First-principles data

* Si dangling bond (backed by two Si and one O) with added O near the interface of SiO2 on Si0.75Ge0.25(001) strained to Si, Si0.75Ge0.25 side of interface 2, d = 0.8 Å: HSE06 hybrid DFT (remark: one site in one model; the site was built around H, so may be tight; a lower structure may be missing; the passivant also bonds to other atoms; not checked against measurements) binding energy Eb referenced to an isolated O atom, positive for a bound state, with the defect charge unchanged at +1 5.40 eV, binding energy Eb referenced to an isolated O atom, positive for a bound state, with the defect charge unchanged at 0 5.82 eV, binding energy Eb referenced to an isolated O atom, positive for a bound state, with the defect charge unchanged at -1 6.71 eV, binding energy with respect to free atomic oxygen (positive if favorable) for a Fermi level at the Si0.75Ge0.25 valence band edge 5.51 eV, O binding energy Eb (free-atom reference, positive if bound, EF at Si0.75Ge0.25 midgap) 6.11 eV, energy gain on capture of a neutral O atom from vacuum (Fermi level at the Si0.75Ge0.25 conduction-band minimum, positive if exothermic) 6.56 eV